Simulation summary

Au2Zn in P63/mmc was studied in r²SCAN, where its states at Fermi level with spin-orbit coupling equals 0.28 per eV per atom.
the Nb-Ir-Ga compound Nb6IrGa in Pm-3 was studied in r²SCAN, where its states at Fermi level with spin-orbit coupling equals 0.82 per eV per atom.
Within r²SCAN, Ca4RhSb (calcium rhodium antimonide) in C2/c is found to have a states at Fermi level with spin-orbit coupling of 0.36 per eV per atom.
Within r2SCAN+rVV10, K3Ce2PaSe6 (potassium cerium protactinium selenide) in C2/m is found to have a states at Fermi level with spin-orbit coupling of 0.63 per eV per atom.
Ti4GaSnN2 in P-6m2 was studied in r²SCAN, where its states at Fermi level with spin-orbit coupling equals 0.49 per eV per atom.
Within r²SCAN, TaCoZn2 in P4mm is found to have a states at Fermi level with spin-orbit coupling of 0.48 per eV per atom and a cohesive energy with spin-orbit coupling of 3.83 eV/atom.
V2WSi6 (vanadium tungsten silicide) in C222 was studied in r²SCAN, where its states at Fermi level with spin-orbit coupling equals 0.37 per eV per atom and its cohesive energy with spin-orbit coupling equals 5.37 eV/atom.
Tl9AmSe6 (thallium americium selenide) in I4/m was studied in r2SCAN+rVV10, where its states at Fermi level with spin-orbit coupling equals 0.18 per eV per atom.
the Sr-Pt-Au compound SrPt4Au8 in I4/mmm was studied in r²SCAN, where its states at Fermi level with spin-orbit coupling equals 0.49 per eV per atom.
YHf2Cu4Si4 (yttrium hafnium copper silicide) in Immm was studied in r²SCAN, where its states at Fermi level with spin-orbit coupling equals 0.38 per eV per atom and its cohesive energy with spin-orbit coupling equals 5.16 eV/atom.
Ca2Rh5Ga2Sb (calcium rhodium gallium antimonide) in P4/mbm was studied in r²SCAN, where its states at Fermi level with spin-orbit coupling equals 0.38 per eV per atom.
Within r²SCAN, PrPtSb (praseodymium platinum antimonide) in P63mc is found to have a states at Fermi level with spin-orbit coupling of 0.25 per eV per atom.
the Sc-Sn-Bi compound Sc5Sn2Bi2 in Cmce was studied in r²SCAN, where its states at Fermi level with spin-orbit coupling equals 0.61 per eV per atom.
the Sc-Pt-Ag compound Sc4Pt2Ag3 in P-3m1 was studied in r²SCAN, where its states at Fermi level with spin-orbit coupling equals 0.60 per eV per atom.
Pa2CH2 in P-3m1 was studied in r²SCAN, where its states at Fermi level with spin-orbit coupling equals 0.53 per eV per atom.
Within r²SCAN, the Ti-Zn-Bi compound Ti4ZnBi2 in I4/mcm is found to have a states at Fermi level with spin-orbit coupling of 0.62 per eV per atom.
Within r²SCAN, the Ta-Pd-Sn compound TaPd15Sn4 in P4/mmm is found to have a states at Fermi level with spin-orbit coupling of 0.14 per eV per atom.
Within r²SCAN, Zr3IrPtAuZn3 in P-6 is found to have a states at Fermi level with spin-orbit coupling of 0.49 per eV per atom.
Within r²SCAN, Zr2Au in C2/m is found to have a states at Fermi level with spin-orbit coupling of 0.76 per eV per atom.
Within r²SCAN, the La-Ni-Sn compound La12Ni5Sn in Immm is found to have a states at Fermi level with spin-orbit coupling of 0.89 per eV per atom.
the Sr-Pt-Ga compound SrPt4Ga6 in P-6m2 was studied in r²SCAN, where its states at Fermi level with spin-orbit coupling equals 0.37 per eV per atom.
Within r²SCAN, Y5HfAs6 in C2/m is found to have a states at Fermi level with spin-orbit coupling of 0.17 per eV per atom.
Ba3In2OsO9 (barium indium osmium oxide) in Immm was studied in r²SCAN, where its states at Fermi level with spin-orbit coupling equals 0.17 per eV per atom.
Within r²SCAN, La2Au4GeSi3 in P-4m2 is found to have a states at Fermi level with spin-orbit coupling of 0.30 per eV per atom.